crystal	case	functional	remark	isotropic hyperfine parameter a for ²⁷Al [MHz]	²⁷Al anisotropic hyperfine constant b (A∥ = a + 2b) [MHz]
wurtzite AlN	Ge dopant on an Al site complexed with a Ge dopant on an Al site, charge -1, spin 1/2, about Cs symmetry, nucleus: Al with 4 N at 1.87 to 1.89 Å, 3.24 Å from the atom with the most spin, mean of 2 alike	r2SCAN on HSE06 geometries	this charge is never the stable one; the isotropic part lacks core polarization	10.7	1.60
α-Al2O3	Cu interstitial complexed with a Ca dopant on an Al site, charge -1, spin 1/2, about C3 symmetry, nucleus: Al with 3 O at 1.78 Å and 1 Cu at 2.14 Å, with the most spin	r2SCAN on HSE06 geometries	this charge is never the stable one; the isotropic part lacks core polarization	1079	34.1